First-principles data

r2SCAN+rVV10 run on a-SiO2 with a surface OH coverage of 4.1 per nm², reaction [C4H9O3P]H* + MoO2Cl2 → [C4H9O3P]MoO2Cl* + HCl at a full inhibitor layer of butylphosphonic acid (bound by BuPO3H2 + OH* → PC4H10O3* + H2O; 3.4 per nm²), 1.45 nm² cell (remark: one patch of a glass that a learned potential made; the slab has a lower form) finished: Bader charge of the reacting H atom at the transition state = 0.52 e, Bader charge of the reacting O atom at the transition state = -1.49 e, Bader charge of the reacting Mo atom at the transition state = 2.62 e, Bader charge of the reacting Cl atom at the transition state = -0.55 e